Calculated properties

According to LC-ωPBE-D3(BJ)/SMD//B3LYP-D4, the formation of Si(OH)2(CH2SiH3)(OP(O)(OH)2) and SiH3(OH) from H3PO4 and Si(OH)2(OSiH3)(CH2SiH3) in water (undissociated solutes at 1 mol L⁻¹ in pure water, no explicit solvent molecules) (remark: checked against only a few measurements) has a Gibbs free energy of reaction at 25 °C of 7.1 kJ mol⁻¹.
According to PBE0-D3(BJ)/SMD//B3LYP-D4, the formation of P(O)(OH)2(OGa(OH)2(H2O)) and AsH3 from H3PO4 and Ga(OH)2(AsH2)(H2O) in water (undissociated solutes at 1 mol L⁻¹ in pure water, no explicit solvent molecules) (remark: checked against only a few measurements) has a Gibbs free energy of reaction at 25 °C of -33.2 kJ mol⁻¹.
At the r2SCAN-D4/SMD//B3LYP-D4 level, the aqueous reaction H2O + Si(OH)3(OSi(OH)(OSi(OH)3)2) → Si(OH)4 + Si(OH)3(OSi(OH)2(OSi(OH)3)) (undissociated solutes at 1 mol L⁻¹ in pure water, no explicit solvent molecules) (remark: checked against only a few measurements) shows a Gibbs free energy of reaction at 25 °C of 18.1 kJ mol⁻¹.
According to ωB97M-V/SMD//B3LYP-D4, the aqueous reaction HBr + Sn(OH)3(OSn(OH)3) → SnBr(OH)3 + Sn(OH)4 (undissociated molecules at 1 mol/L in pure water, no explicit solvent) (remark: checked against only a few measurements) has a Gibbs free energy of reaction at 25 °C of -77.8 kJ mol⁻¹ and a ΔE_rxn (electronic) of -65.2 kJ mol⁻¹.
According to ωB97M-V/SMD//B3LYP-D4, the conversion of NH2OH and Si(OH)3(NHSiH3) to Si(OH)3(ONH2) and SiH3(NH2) in an aqueous medium (undissociated solutes at 1 mol L⁻¹ in pure water, no explicit solvent molecules) (remark: checked against only a few measurements) has a Gibbs free energy of reaction at 25 °C of -23.4 kJ mol⁻¹ and a ΔE_rxn (electronic) of -19.0 kJ mol⁻¹.
According to ωB97M-V/C-PCM//B3LYP-D4, the aqueous reaction H7FO12Si8 (SMILES F[Si]12O[SiH]3O[SiH]4O[SiH]5O[SiH](O3)O[SiH](O[SiH](O5)O[SiH](O4)O1)O2) + H2O → H9FO13Si8 (SMILES O[SiH]1O[SiH]2O[SiH]3O[SiH](O1)O[SiH]1O[SiH](O3)O[SiH](O2)O[Si](O)(F)O1) (undissociated molecules at 1 mol/L in pure water, no explicit solvent) (remark: checked against only a few measurements) has a Gibbs free energy of reaction at 25 °C of 18.5 kJ mol⁻¹.
At the ωB97M-V/C-PCM//B3LYP-D4 level, the aqueous reaction Si(OH)3(OB(OH)2) + H2O2 → B(OH)2(OOH) + Si(OH)4 (undissociated molecules at 1 mol/L in pure water, no explicit solvent) (remark: checked against only a few measurements) shows a Gibbs free energy of reaction at 25 °C of 6.3 kJ mol⁻¹.
At the DLPNO-CCSD(T)/CBS//B3LYP-D4 plus ωB97M-V/SMD solvation level, the formation of SiH3(NHCH3) and SiF(NH2)3 from Si(NH2)3(N(CH3)(SiH3)) and HF in aqueous solution (undissociated solutes at 1 mol L⁻¹ in pure water, no explicit solvent molecules) (remark: checked against only a few measurements; the continuum hydrates HF too weakly) shows a Gibbs free energy of reaction at 25 °C of -92.3 kJ mol⁻¹.
At the DLPNO-CCSD(T)/CBS//B3LYP-D4 plus ωB97M-V/SMD solvation level, the conversion of SiH2F(SiH3) and H2O to HF and SiH2(OH)(SiH3) in an aqueous medium (undissociated solutes at 1 mol L⁻¹ in pure water, no explicit solvent molecules) (remark: checked against only a few measurements; the continuum hydrates HF too weakly) shows a Gibbs free energy of reaction at 25 °C of 31.8 kJ mol⁻¹.
According to DLPNO-CCSD(T)/CBS//B3LYP-D4 plus ωB97M-V/SMD solvation, the formation of GeF(OH)3 and Ge(OH)4 from H2O and Ge(OH)3(OGeF(OH)2) in an aqueous medium (undissociated solutes at 1 mol L⁻¹ in pure water, no explicit solvent molecules) (remark: checked against only a few measurements) has a Gibbs free energy of reaction at 25 °C of -7.2 kJ mol⁻¹.
At the PBE0-D3(BJ)/SMD//B3LYP-D4 level, the reaction HCl + In(OH)2(OGa(OH)2(H2O))(H2O) → GaCl(OH)2(H2O) + In(OH)3(H2O) in water (undissociated solutes at 1 mol L⁻¹ in pure water, no explicit solvent molecules) (remark: checked against only a few measurements) shows a Gibbs free energy of reaction at 25 °C of -31.3 kJ mol⁻¹.
At the LC-ωPBE-D3(BJ)/SMD//B3LYP-D4 level, the aqueous reaction H3PO4 + Al(OH)2(NHAl(OH)2(H2O))(H2O) → P(O)(OH)2(OAl(OH)2(H2O)) + Al(OH)2(NH2)(H2O) (undissociated solutes at 1 mol L⁻¹ in pure water, no explicit solvent molecules) (remark: checked against only a few measurements) shows a Gibbs free energy of reaction at 25 °C of -70.5 kJ mol⁻¹.
According to DLPNO-CCSD(T)/CBS//B3LYP-D4 plus ωB97M-V/SMD solvation, the aqueous reaction HF + H15FOSi10 (SMILES O[Si]1(F)[SiH]2[SiH2][SiH]3[SiH2][SiH]([SiH2]2)[SiH2][SiH]1[SiH2]3) → H16F2OSi10 (SMILES O[Si](F)(F)[SiH]1[SiH2][SiH]2[SiH2][SiH2][SiH2][SiH]([SiH2]2)[SiH2]1) (undissociated solutes at 1 mol L⁻¹ in pure water, no explicit solvent molecules) (remark: checked against only a few measurements; the continuum hydrates HF too weakly) has a Gibbs free energy of reaction at 25 °C of -103.3 kJ mol⁻¹.
According to LC-ωPBE-D3(BJ)/SMD//B3LYP-D4, the conversion of HF and SiH(GeH3)(SiH3)2 to SiHF(GeH3)(SiH3) and SiH4 in an aqueous medium (undissociated solutes at 1 mol L⁻¹ in pure water, no explicit solvent molecules) (remark: checked against only a few measurements; the continuum hydrates HF too weakly) has a Gibbs free energy of reaction at 25 °C of -78.1 kJ mol⁻¹.
At the DLPNO-CCSD(T)/CBS//B3LYP-D4 plus ωB97M-V/SMD solvation level, the conversion of HCl and Si(OH)2(GeH3)2 to SiCl(OH)2(GeH3) and GeH4 in an aqueous medium (undissociated solutes at 1 mol L⁻¹ in pure water, no explicit solvent molecules) (remark: checked against only a few measurements) shows a Gibbs free energy of reaction at 25 °C of -100.9 kJ mol⁻¹.
At the DLPNO-CCSD(T)/CBS//B3LYP-D4 plus ωB97M-V/SMD solvation level, the aqueous reaction H2O2 + SiH(GeH3)2(SiH3) → H2O + Si(OH)(GeH3)2(SiH3) (undissociated molecules at 1 mol/L in pure water, no explicit solvent) (remark: checked against only a few measurements) shows a Gibbs free energy of reaction at 25 °C of -406.1 kJ mol⁻¹.
According to r2SCAN-D4/SMD//B3LYP-D4, the conversion of NH2OH and Si2H6 to SiH3(ONH2) and SiH4 in an aqueous medium (undissociated solutes at 1 mol L⁻¹ in pure water, no explicit solvent molecules) (remark: checked against only a few measurements) has a Gibbs free energy of reaction at 25 °C of -66.4 kJ mol⁻¹.
At the DLPNO-CCSD(T)/CBS//B3LYP-D4 plus ωB97M-V/SMD solvation level, the aqueous reaction H3PO4 + Si(OH)2(NHSiH3)(CH2SiH3) → SiH3(NH2) + Si(OH)2(CH2SiH3)(OP(O)(OH)2) (undissociated molecules at 1 mol/L in pure water, no explicit solvent) (remark: checked against only a few measurements) shows a Gibbs free energy of reaction at 25 °C of -37.3 kJ mol⁻¹.
At the LC-ωPBE-D3(BJ)/SMD//B3LYP-D4 level, the aqueous reaction C6H15FSi4 (SMILES F[Si]12C[SiH]3C[SiH](C[SiH](C3)C1)C2) + H2O → C6H17FOSi4 (SMILES C[SiH]1C[SiH]2C[SiH](C1)C[Si](O)(F)C2) (undissociated molecules at 1 mol/L in pure water, no explicit solvent) (remark: checked against only a few measurements) shows a Gibbs free energy of reaction at 25 °C of -49.6 kJ mol⁻¹.
At the r2SCAN-D4/SMD//B3LYP-D4 level, the aqueous reaction H2O2 + GeH2F(GeH3) → H2O + GeHF(OH)(GeH3) (undissociated molecules at 1 mol/L in pure water, no explicit solvent) (remark: checked against only a few measurements) shows a Gibbs free energy of reaction at 25 °C of -373.8 kJ mol⁻¹.
According to ωB97M-V/SMD//B3LYP-D4, the conversion of HF and In(OH)2(NH2)(H2O) to NH3 and InF(OH)2(H2O) in an aqueous medium (undissociated solutes at 1 mol L⁻¹ in pure water, no explicit solvent molecules) (remark: checked against only a few measurements; the continuum hydrates HF too weakly) has a Gibbs free energy of reaction at 25 °C of -7.9 kJ mol⁻¹ and a ΔE_rxn (electronic) of -5.1 kJ mol⁻¹.
According to ωB97M-V/C-PCM//B3LYP-D4, the conversion of Br2 and Ga(OH)2(SbH2)(H2O) to SbH2Br and GaBr(OH)2(H2O) in an aqueous medium (undissociated solutes at 1 mol L⁻¹ in pure water, no explicit solvent molecules) (remark: checked against only a few measurements) has a Gibbs free energy of reaction at 25 °C of -247.5 kJ mol⁻¹.
According to PBE0-D3(BJ)/SMD//B3LYP-D4, the conversion of HCl and Si(OH)3(OHfF3) to Si(OH)4 and HfF3Cl in an aqueous medium (undissociated solutes at 1 mol L⁻¹ in pure water, no explicit solvent molecules) (remark: checked against only a few measurements) has a Gibbs free energy of reaction at 25 °C of -12.3 kJ mol⁻¹.
According to PBE0-D3(BJ)/SMD//B3LYP-D4, the conversion of H2O and Zr(OH)3(OZrF3) to ZrF3(OH) and Zr(OH)4 in an aqueous medium (undissociated solutes at 1 mol L⁻¹ in pure water, no explicit solvent molecules) (remark: checked against only a few measurements) has a Gibbs free energy of reaction at 25 °C of 12.0 kJ mol⁻¹.
At the ωB97M-V/C-PCM//B3LYP-D4 level, the conversion of SiF3(CH3) and HF to CH4 and SiF4 in an aqueous medium (undissociated solutes at 1 mol L⁻¹ in pure water, no explicit solvent molecules) (remark: checked against only a few measurements) shows a Gibbs free energy of reaction at 25 °C of -100.1 kJ mol⁻¹.
According to LC-ωPBE-D3(BJ)/SMD//B3LYP-D4, the conversion of HF and SiF2(OH)(OSiH3) to SiH3(OH) and SiF3(OH) in an aqueous medium (undissociated solutes at 1 mol L⁻¹ in pure water, no explicit solvent molecules) (remark: checked against only a few measurements; the continuum hydrates HF too weakly) has a Gibbs free energy of reaction at 25 °C of -14.8 kJ mol⁻¹.
At the DLPNO-CCSD(T)/CBS//B3LYP-D4 plus ωB97M-V/SMD solvation level, the conversion of H2O2 and GeHF(GeH3)2 to H2O and GeHF(GeH3)(OGeH3) in an aqueous medium (undissociated solutes at 1 mol L⁻¹ in pure water, no explicit solvent molecules) (remark: checked against only a few measurements) shows a Gibbs free energy of reaction at 25 °C of -373.9 kJ mol⁻¹.
According to r2SCAN-D4/SMD//B3LYP-D4, the conversion of H2O2 and GaCl2(NH2)(H2O) to GaCl2(ONH2)(H2O) and H2O in an aqueous medium (undissociated solutes at 1 mol L⁻¹ in pure water, no explicit solvent molecules) (remark: checked against only a few measurements) has a Gibbs free energy of reaction at 25 °C of -75.4 kJ mol⁻¹.
According to DLPNO-CCSD(T)/CBS//B3LYP-D4 plus ωB97M-V/SMD solvation, the aqueous reaction H2O + Ta(O)(OH)2(NHTa(O)(OH)2) → Ta(O)(OH)2(NH2) + Ta(O)(OH)3 (undissociated molecules at 1 mol/L in pure water, no explicit solvent) (remark: checked against only a few measurements) has a Gibbs free energy of reaction at 25 °C of -52.6 kJ mol⁻¹.
At the LC-ωPBE-D3(BJ)/SMD//B3LYP-D4 level, the aqueous reaction HF + GeH2(GeH3)2 → GeH2F(GeH3) + GeH4 (undissociated molecules at 1 mol/L in pure water, no explicit solvent) (remark: checked against only a few measurements; the continuum hydrates HF too weakly) shows a Gibbs free energy of reaction at 25 °C of -20.6 kJ mol⁻¹.
According to ωB97M-V/SMD//B3LYP-D4, the conversion of HOCl and Si(OH)3(SiH3) to HCl and Si(OH)3(OSiH3) in an aqueous medium (undissociated solutes at 1 mol L⁻¹ in pure water, no explicit solvent molecules) (remark: checked against only a few measurements) has a Gibbs free energy of reaction at 25 °C of -462.1 kJ mol⁻¹ and a ΔE_rxn (electronic) of -468.1 kJ mol⁻¹.
According to ωB97M-V/C-PCM//B3LYP-D4, the conversion of HF and SiH(GeH3)2(SiH3) to SiF(GeH3)2(SiH3) and H2 in an aqueous medium (undissociated solutes at 1 mol L⁻¹ in pure water, no explicit solvent molecules) (remark: checked against only a few measurements) has a Gibbs free energy of reaction at 25 °C of -72.4 kJ mol⁻¹.